{"formula": "AgBiPd2O6", "sg": "Cmmm", "xc": "r2SCAN+rVV10", "modulus of rigidity [GPa]": 43.4, "Young's modulus E [GPa]": 120}
{"formula": "monoclinic CoPO4 (cobalt(III) phosphate)", "sg": "#9", "xc": "r2SCAN+U", "ρ [g/cc]": 2.75, "formation energy with respect to competing phases [meV per atom]": 68}
{"formula": "monoclinic Np2CsO7", "sg": "#4", "xc": "DFT-r2SCAN", "E_f [eV atom⁻¹]": -2.73}
{"formula": "triclinic TiAgF6", "sg": "#2", "xc": "DFT-r2SCAN", "ρ [g/cc]": 4.04, "formation energy with respect to competing phases [meV per atom]": -6, "cohesive energy [eV atom⁻¹]": 4.37}